Computed values

We ran r²SCAN+rVV10 on F solute at the Ru(0001)∥BLG coincidence-lattice interface (solute coverage of one atom per 0.82 nm², surface unit cells matched 13:16, relative rotation 13.9°, -1% and -1% strain on graphene) (remark: the same calculation in r2SCAN missed its lab check; an idealized interface, with no sites tried inside the graphene) and found that its Rice-Wang change in work of separation per solute atom, solute on the Ru fracture surface (negative if embrittling) is -1.75 eV and its segregation-induced change in ideal work of fracture per unit area, solute ending up on the Ru fracture surface is -0.34 J/m².